DFT results

Formula	System	Method	Remark	Result
bare TiN(100)	surface Ti atom (bonded to 5 N, and to Al of the adsorbate; 0.2 Å below the adsorbate-free surface's top heavy atom) beside the adsorbed product of the step AlMe2(OiPr) → AlMe(OiPr)* + Me*, coverage 0.86 per nm²	r2SCAN ΔSCF on r2SCAN+rVV10 geometries	its lab check passed, but had no case like this; the program warned about the relaxation's electronic state; its calibration, in a metal, may not carry over; the product may have lower forms	Ti 2p3/2 binding energy (referenced to the Fermi level, calibrated to one measured line) 454.37 eV
bare anatase TiO2(101)	surface Ti atom (bonded to 5 O, and to Cl of the adsorbate; 0.7 Å below the adsorbate-free surface's top heavy atom) beside intact adsorbed AlMe2Cl, coverage 0.86 per nm²	HSE06 ΔSCF on r2SCAN+rVV10 geometries	its lab check passed, but had no case like this; its calibration, in a metal, may not carry over; less sure, as electrons probably drifted into a level that the hole pulls down; less sure for a transition metal in a compound	Ti 2p3/2 core-level binding energy (CLBE, from the surface's pre-adsorption vacuum level, aligned to one measured peak) 463.67 eV